## amorphous InGaZnO4 (cooled at 3 K/ps), O atom (neighbours Ga at 1.88 Å (which has 4 O), Ga at 1.90 Å (5 O), In at 2.10 Å (5 O)), defect-free, quenched sample 5
LAK ΔSCF on r²SCAN geometries results
remark: not checked against measurements; a learned potential made the glass
core-level O 1s binding-energy shift (relative to its element's mean in the defect-free film): 0.21 eV